First-principles data

1. C15 NbCr2, iridium substitutional on chromium (Ir_Cr), 1 in every 16 substituted: GGA-PBEsol D(E) averaged from about 0.4 eV below to about 0.4 eV above E_F 1.196 states/eV per atom
2. MoPd6Zn (space group No. 123), neutral boron at an interstitial site (B_i), 32-atom simulation cell: GGA-PBEsol D(E) averaged from about 0.4 eV below to about 0.4 eV above E_F 0.578 states/eV per atom
3. Cu3In (space group No. 12), gallium substitutional on indium (Ga_In), 1 in every 8 substituted: LDA D(E) averaged from about 0.4 eV below to about 0.4 eV above E_F 0.275 states/eV per atom
4. Sr2RuRhSi2 (space group No. 115): HLE17 D(E) averaged from about 0.4 eV below to about 0.4 eV above E_F 0.525 states/eV per atom
5. Y2Mn3FeSi4 (space group No. 115): HSE D(E) averaged from about 0.4 eV below to about 0.4 eV above E_F 0.292 states/eV per atom, spin polarisation in the vicinity of the Fermi level -28.27 %, largest atomic spin magnetic moment 4.057 Bohr magnetons
6. Sc3As2Te (space group No. 194), neutral arsenic vacancy defect (v_As), 48-atom simulation cell: HSE12 D(E) averaged from about 0.4 eV below to about 0.4 eV above E_F 0.272 states/eV per atom
7. MgY3Ir2RhZn2 (space group No. 38): HISS D(E) averaged from about 0.4 eV below to about 0.4 eV above E_F 0.399 states/eV per atom
8. Yb4Rh7As6 (space group No. 229): r²SCAN (remark: 4f moments left out) D(E) averaged from about 0.4 eV below to about 0.4 eV above E_F 0.385 states/eV per atom, largest atomic spin magnetic moment 0.000 Bohr magnetons
9. Y3Fe8Ni (space group No. 166), neutral iron vacancy defect (v_Fe) (6-fold site), 36-atom simulation cell: GGA-PBEsol D(E) averaged from about 0.4 eV below to about 0.4 eV above E_F 1.078 states/eV per atom, spin polarisation in the vicinity of the Fermi level -28.33 %, M_tot per cell 45.09 Bohr magnetons, largest atomic spin magnetic moment 2.289 Bohr magnetons
10. CsCl-type ruthenium monosilicide, silver substitutional on silicon (Ag_Si), 1 in every 16 substituted: BEEF-vdW D(E) averaged from about 0.4 eV below to about 0.4 eV above E_F 0.244 states/eV per atom
11. Mg5InY8Ga2 (space group No. 107), well-separated dopants: r²SCAN D(E) averaged from about 0.4 eV below to about 0.4 eV above E_F 0.735 states/eV per atom, pairwise interaction energy ΔE_int (positive = repulsive) 0.091 eV
12. HfZr12Zn3 (space group No. 123), neutral zirconium-on-zinc antisite (Zr_Zn) (site 1 of 2), 32-atom simulation cell: GGA-PBEsol D(E) averaged from about 0.4 eV below to about 0.4 eV above E_F 1.129 states/eV per atom